{"compound": "C9H16CuN2O7", "space_group": "P-1", "method": "r2SCAN+rVV10", "energy above hull [meV/atom]": 135, "cohesive energy [eV/atom]": 4.57, "density [g/cm³]": 1.76}
{"compound": "Ag3YP2S8", "space_group": "C2/c", "method": "DFT-r2SCAN", "mean electron effective mass [electron masses]": 0.95}